Computed values

rev-vdW-DF2 predicts that MoO(CH3)Cl2 adsorbed on Mo(110) (remark: a bond is so stretched that an adsorbate may be little more than its pieces; some starts fell apart, so it may be short-lived) has a net adsorbate charge (Bader partitioning of the electron density) of -1.58 e, a ΔWF on adsorption, 1.12 nm² per adsorbate of -0.27 eV and a top harmonic vibrational frequency of the adsorbed species of 2996 cm⁻¹. r2SCAN+rVV10 predicts that the reaction [C4H10O3P]H* + HfI4 → [C4H10O3P]HfI3* + HI at a full inhibitor layer of butylphosphonic acid (bound by BuPO3H2 + OH* → PC4H10O3* + H2O; 3.3 per nm²) on amorphous HfO<sub>2</sub> with 6.7 OH/nm² (supercell area of 1.19 nm²) (remark: one patch of a glass that a learned potential made) has a reacting H···I separation at the transition state of 1.79 Å, a reacting Hf···O separation at the transition state of 2.15 Å, a reacting O···H separation at the transition state of 1.41 Å and a reacting Hf···I separation at the transition state of 3.10 Å. r2SCAN + Boltzmann transport with a constant mean free path gives SrRh2Ge2 (I4/mmm) (r2SCAN structure) (remark: not checked against measurements) a relative resistivity change in a transverse magnetic field (orbital effect, averaged over three axes, B times mean free path of 100 T nm) of 0.67 %, a relative resistivity change in a transverse magnetic field (orbital effect, averaged over three axes, B times mean free path of 1000 T nm) of 18 %, a longitudinal orbital magnetoresistance Δρ/ρ at Bℓ = 100 T nm, averaged over three axes of 0.14 % and a longitudinal orbital magnetoresistance Δρ/ρ at Bℓ = 1000 T nm, averaged over three axes of 3.8 %. r2SCAN+rVV10 on r2SCAN geometries predicts that one impact of a neutral 6.8 eV Xe atom on Pt(111) without adsorbates (polar angle of incidence 45°, impact parameters of 1.61 Å and 1.20 Å with respect to two first-layer Pt atoms, surface temperature 0 K, evaluated when the force on the projectile peaks) (remark: not checked against measurements; one trajectory, not a mean) has a potential energy relative to the slab at rest and the projectile at infinity of 1.36 eV. ωB97M-V//ωB97X-D3(BJ) predicts that the gas-phase reaction HfCpCl3 + SiCl(OSiH3)3 → HfCl4 + Si(OSiH3)3(cyclo[CHCHCHCHCH]) (second reactant: a molecular model of a chloride; surface modeled: silica) (remark: not checked against measurements) has a Δ‡H at 298 K (singlet PES, referenced to separated reactants) of 190.6 kJ mol⁻¹. PBEsol + Boltzmann transport with a constant relaxation time gives A15 Nb3Al (Pm-3n) (r2SCAN structure) (remark: the same calculation in r2SCAN missed its lab check on Hall coefficients for a constant mean free path; the lattice has imaginary phonons at 295 K in one or more functionals) an ordinary low-field Hall coefficient R<sub>H</sub> at 295 K (negative for electrons) of -1.59 ×10⁻¹⁰ m³/C. RPBE//r2SCAN+rVV10 predicts that the reaction Al* + F* + SiH4(g) → AlH* + SiH3F(g) at a top Al atom (originally bonded to 5 F) on α-AlF3(11-20) (1.39 nm² cell) (remark: not checked against measurements) has an energy of reaction for ligand uptake of 0.53 eV. scalar-relativistic ωB97M-V gives an isolated neutral Mn–Cs atom pair (lowest-lying state found, central collision (b = 0), energy in the centre-of-mass frame) (remark: not checked against measurements) a distance of closest approach r<sub>0</sub> at E = 1 eV of 2.639 Å, a distance of closest approach r<sub>0</sub> at E = 3 eV of 2.133 Å, a distance of closest approach r<sub>0</sub> at E = 10 eV of 1.722 Å, a distance of closest approach r<sub>0</sub> at E = 30 eV of 1.420 Å, a distance of closest approach r<sub>0</sub> at E = 100 eV of 1.116 Å and a distance of closest approach r<sub>0</sub> at E = 300 eV of 0.869 Å. PBE0-D3(BJ) on r2SCAN+rVV10 geometries predicts that one He atom in a-Zr<sub>2</sub>Al<sub>2</sub>O<sub>7</sub> (at the bottleneck of one cell, ring of 2 Al, 2 Zr and 4 O atoms, centered 1.34 Å from the nearest atom of the unperturbed glass, shortest He–Al distance 1.83 Å) (remark: not checked against measurements; a learned potential made the glass; bonds of the glass change) has a bottleneck energy of the easiest permeation path through the glass, relative to the permeant in vacuum of 1.77 eV and a diffusion energy barrier ΔE<sub>diff</sub> (top of the easiest pathway through the glass, with the lowest-energy site as zero) of 1.58 eV. binary-encounter-Bethe (BEB) theory on Hartree-Fock orbitals with an ωB97M-V threshold gives gaseous TeO (name: tellurium monoxide) (remark: not checked against measurements) a total cross section for ionization by electron impact at 70 eV of 6.08 Å², a total cross section for ionization by electron impact at 100 eV of 5.80 Å², a total cross section for ionization by electron impact at 200 eV of 4.50 Å², a total cross section for ionization by electron impact at 500 eV of 2.60 Å² and a total cross section for ionization by electron impact at 1000 eV of 1.57 Å². r2SCAN+rVV10 predicts that an O atom (bonded to C, and to Si of the surface) of intact adsorbed acetone on adsorbate-free (111) surface of CoSi<sub>2</sub> with Si/Co/Si as its top three atomic layers (at a coverage of 0.91/nm²) (remark: a bond of the surface opens) has a d_O-C of 1.46 Å, an adsorbate–surface O–Si bond length of 1.67 Å and a height above the topmost non-hydrogen atom of the adsorbate-free surface of 1.8 Å. transition-state theory on ωB97M-V//r2SCAN+rVV10 predicts that the reaction Co(CO)3(NO) → Co(CO)2(NO)* + CO on amorphous Si<sub>3</sub>N<sub>4</sub> with surface densities of 4.3 NH<sub>2</sub> and 4.3 NH per nm² (A = 1.16 nm², P = 10 Pa) (remark: r2SCAN+rVV10 missed its lab check on sticking probabilities; its edge-sharing tetrahedra may be unusually reactive; its electronic state is in doubt; one patch of a glass that a learned potential made; the slab has a lower form) has a log10 of the reverse rate constant in s⁻¹ at 250 °C of 5.4 and a log10 of the reactive sticking probability at 250 °C of -8.4.